Simulation summary

## ZnMoF6 (R-3), (11-20) surface, 10.4 Å film
PBEsol results
largest spin moment on one atom: 1.386 μB